At the r²SCAN+rVV10//rev-vdW-DF2 level, the reaction AlH(CH3)2* → AlH(CH3)* + CH3* on Al-terminated γ-TiAl(110) precovered with 8.8 Cl per nm² (1.37 nm² cell) (remark: the same calculation in rev-vdW-DF2 missed its lab check on clean surfaces' barriers; the surface itself rearranges; the layer rearranges into a lower form than its reference; it may split as it lands; the layer has a lower arrangement that the search missed; counts from the reactant's rearranged layer; the top may be too high, as its layer is in a higher form than the reactant's; the search may have missed a lower arrangement of the layer; may include a further rebuilding of the surface; the layer is metastable; the slab's lower magnetic state isn't used) shows an activation energy (Ea) relative to the adsorbed reactant state of 0.34 eV.

According to r²SCAN ΔSCF on HSE06 geometries, a Ga atom (bonded to 3 N at 1.95 to 1.97 Å; 1.9 Å from the defect's centre; 3.5 Å into the Al0.25Ga0.75N from the interface at the Ga face (0001) of Al0.25Ga0.75N) at an N vacancy (charge +1; 4.0 Å into the Al0.25Ga0.75N from the interface at the Ga face (0001) of Al0.25Ga0.75N) in a stack of Al2O3-covered Al0.25Ga0.75N(0001) (remark: atoms' shifts narrowly missed their lab check; one small model of the interface; the glass has partly ordered) has a Ga 2p binding energy shift with respect to the same atom without the defect of 0.40 eV.

According to HISS, Cl on C's site next to vanadium (V, which isn't a vacancy) on Si's site in 4H-SiC in P63mc (on the quasi-cubic site of C and the quasi-cubic site of Si, net spin 1 μB at charge +3 and 2 μB at charge +2) has an offset ΔQ of the potential energy curve minima for charge states +3 and +2 of 1.39 amu^½ Å and a maximum atomic displacement between charge states +3 and +2 of 0.17 angstrom.

According to DFT-r2SCAN, an O atom (bonded to 2 In and 2 Zn; 3.22 Å from the defect) (the higher in shift of 2 such) at an O vacancy holding two H (charge 0; as two H on metals; the missing O was bonded to 2 In and 1 Zn; nearest metals Zn at 2.0 Å, In at 2.1 Å, Zn at 2.9 Å, In at 3.1 Å and Zn at 3.4 Å) in amorphous mixed oxide of indium, gallium and zinc in the atomic proportions 2:1:2 (remark: not checked against measurements; a learned potential made the glass; includes a lasting rearrangement of the glass; with the core hole its sign may differ) has an O 1s binding energy shift in the initial-state approximation, relative to the O mean in the pristine film of 0.01 eV and an initial-state chemical shift of the O 1s XPS binding energy from the same atom's defect-free value of 0.50 eV.